How well do first-principles methods describe cubic ZnO2?

Lattice constant a: calculated: GGA-PBEsol 4.869 Å; HSE06 hybrid DFT 4.885 Å; r2SCAN meta-GGA 4.873 Å | measured: 4.871 Å (cubic, X-ray diffraction)
Density: calculated: r2SCAN+U 5.59 g/cm³; HSE06 hybrid DFT 5.548 g/cm³; GGA-PBEsol 5.576 g/cm³; r2SCAN+rVV10 5.65 g/cm³; r2SCAN meta-GGA 5.59 g/cm³; r2SCANh 5.64 g/cm³ | measured: 5.6 g/cm³ (cubic, X-ray density, Z = 4); 5.5 g/cm³
Formation energy: calculated: r2SCAN+rVV10 -0.948 eV/atom; MACE-MPA-0 (machine-learned potential) -0.891 eV/atom; SCAN+rVV10 -0.988 eV/atom; HSE06 hybrid DFT -0.777 eV/atom; WC -0.929 eV/atom; r2SCAN meta-GGA -0.887 eV/atom; r2SCAN+U -0.986 eV/atom; GGA-PBEsol -0.834 eV/atom; PBEsol+D3(BJ) -1.063 eV/atom; r2SCANh -0.897 eV/atom; optPBE-vdW -0.948 eV/atom | measured: -300 kJ/mol, or -1.04 eV/atom (formation enthalpy)